With r2SCAN, we obtain for LiCa2PuS4 in P2/m a calculated band gap of 0.68 eV. With r²SCAN+rVV10, we obtain for MgIn2Te4 in I-42m an electrons per atom (filled shells, In 5s) of 1.1, a band centre from the valence band top (filled shells, In 5s) of -5.80 eV, an electrons per atom (filled shells, In 5p) of 1.7, an electrons per atom (filled shells, Te 5s) of 1.8, a band centre from the valence band top (filled shells, Te 5s) of -10.57 eV and an electrons per atom (filled shells, Te 5p) of 4.6. With r2SCAN, we obtain for HoV6Sn6 in P6/mmm a mean interband ε2 from 800 to 2500 nm of 38. Calculations on CaMg4Pd2 in P42/mnm with r2SCAN yield a mean Bader charge (Ca) of 1.41 e, a mean Bader charge (Mg) of 1.33 e and a mean Bader charge (Pd) of -3.36 e.